Simulation summary

| compound | space group | functional | remark | mean electron mass [m_e] |
|---|---|---|---|---|
| RbGeF₂Cl | P2₁/m | HISS | doubtful | 1.07 |